{"compound": "FrRbAg2Te2", "space_group": "P-3m1", "method": "GGA-PBEsol", "theoretical band gap [eV]": 0.38}
{"compound": "alpha-lead(II) oxide", "method": "HSE06 hybrid DFT", "theoretical band gap [eV]": 1.91, "lab value": "band gap = 1.96 eV (α, direct)"}
{"compound": "Y3Au2In", "space_group": "P4/mmm", "system": "+2% biaxial strain in the (100) plane, other dimensions held", "method": "HSE06 hybrid DFT", "theoretical band gap [eV]": 0.00}
{"compound": "CaSrBa2O4", "space_group": "P2/m", "system": "shear strain of +3.6% between the [100] and [010] directions", "method": "MS1", "theoretical band gap [eV]": 2.85}
{"compound": "WTiCAs", "space_group": "P-6m2", "method": "SCAN", "theoretical band gap [eV]": 0.00}
{"compound": "Zr3SSe5", "space_group": "P3m1", "system": "pressurized to 4 GPa", "method": "evGW@r2SCAN", "theoretical band gap [eV]": 0.62}
{"compound": "LiIBr2", "space_group": "P6_3/mmc", "method": "HISS", "theoretical band gap [eV]": 2.31}
{"compound": "ordered Cd0.5Zn0.5Te", "space_group": "Pmm2", "system": "+1% biaxial strain parallel to (001)", "method": "GW (G0W0@r2SCAN)", "theoretical band gap [eV]": 1.88}
{"compound": "VNbN2", "space_group": "P3m1", "method": "rVV10", "theoretical band gap [eV]": 0.00}
{"compound": "ScInN2", "space_group": "C2/m", "method": "HSE06 hybrid DFT", "theoretical band gap [eV]": 2.60}
{"compound": "zinc oxide", "system": "-0.8% biaxial strain parallel to (11-20)", "method": "HSE06 hybrid DFT", "theoretical band gap [eV]": 2.35, "lab value": "unstrained ZnO (wurtzite, P63mc): band gap = 3.2 eV"}
{"compound": "Zr2InN", "space_group": "R3m", "method": "vdW-DF2", "theoretical band gap [eV]": 0.00}
{"compound": "LuFCl2", "space_group": "C2/c", "system": "pressurized to 16 GPa", "method": "GGA-PBEsol", "theoretical band gap [eV]": 4.59}
{"compound": "Ag3Cd2BiO6", "space_group": "C2/m", "system": "-3% biaxial strain in the (010) plane, other dimensions held", "method": "HSE12", "theoretical band gap [eV]": 1.41}
{"compound": "YLi2RbCl6", "space_group": "R-3", "method": "HSE06 hybrid DFT", "theoretical band gap [eV]": 6.71}
{"compound": "Zn3CdMgS5", "space_group": "R3m", "system": "uniaxially strained by -2% along [1-100]", "method": "r2SCANh", "theoretical band gap [eV]": 2.84}
{"compound": "HRhS2", "space_group": "Pmn2_1", "system": "+1% biaxial strain parallel to (010)", "method": "HSE06+D3", "theoretical band gap [eV]": 1.47}
{"compound": "AlPS4", "space_group": "I-4", "system": "-3% biaxial strain in the (001) plane, other dimensions held", "method": "DFT-LDA", "theoretical band gap [eV]": 2.04}
{"compound": "Cd2Ni3W", "space_group": "P4/mmm", "method": "HSE06 hybrid DFT", "theoretical band gap [eV]": 0.00}
{"compound": "Mg2Ga3AlO8", "space_group": "R3m", "system": "-0.75% biaxial strain in the (0001) plane", "method": "r2SCAN+rVV10", "theoretical band gap [eV]": 4.02}
{"compound": "ordered TiS1.5Se0.5", "space_group": "C2/m", "system": "at the lattice parameters of Zr2S3Se", "method": "HSE06+D3(BJ)", "theoretical band gap [eV]": 0.83}
{"compound": "Sc3S2", "space_group": "R-3m", "system": "+4.5% shear strain between [11-20] and [0001]", "method": "HSE06 hybrid DFT", "theoretical band gap [eV]": 0.00}
{"compound": "tin", "space_group": "Cmcm", "method": "N12-SX", "theoretical band gap [eV]": 0.36, "lab value": "Sn (α (gray tin)): band gap = 0.0 eV"}
{"compound": "BiNiHf", "space_group": "F-43m", "system": "-1.5% biaxial strain parallel to (110)", "method": "SCAN", "theoretical band gap [eV]": 0.00}